w-aluminum nitride, Pt_Al defect | G0W0@r²SCAN + r²SCAN relaxation energies (remark: spin-orbit coupling matters here, and is left out; less sure for a partly filled d or f shell; a charge may not be stable; an unsure finite-size correction; the host's gap may be too narrow; not converged with the cell's size; not checked against measurements) | transition level above valence band (+3/+2) 0.14 eV
surface-hydroxylated m-HfO₂(1̄11) (2.3 OH_t and 2.3 OH_br per nm²), Si atom (in Cl3Si; bonded to 3 Cl, and to 2 O of the surface) of reacted SiCl4 (split into Cl3Si (on Hf and O) and Cl (on Hf)), θ = 0.76 nm⁻² | r²SCAN ΔSCF on r²SCAN+rVV10 geometries (remark: not checked against measurements; other products may be lower) | core-level Si 2p3/2 binding-energy shift (relative to Si bonded to 4 Cl in gaseous SiCl4) -1.67 eV | initial-state part of the Si 2p3/2 shift (relative to Si bonded to 4 Cl in gaseous SiCl4) -0.46 eV | final-state (screening) part of the Si 2p3/2 shift (relative to Si bonded to 4 Cl in gaseous SiCl4) -1.21 eV